When V_O–H complex near the a-SiO₂/a-InGaZnO₄ interface, model 2 (1.3 angstroms inside the InGaZnO₄ (amorphous) from interface 2) is calculated with HISS (remark: one site in one model; shallow levels aren't counted; the passivant doesn't stay bonded at the defect; its depth differs with its charge), the stable charge across the gap of amorphous InGaZnO4 is 3 e.
We ran HISS on an O vacancy near the interface of amorphous Al2O3 on amorphous InGaZnO4 (2.0 Å into the amorphous Al2O3 from interface 2) (remark: one site in one model; shallow levels aren't counted; a lower structure may be missing) and found that its stable charge across the gap of amorphous InGaZnO4 is 2 e.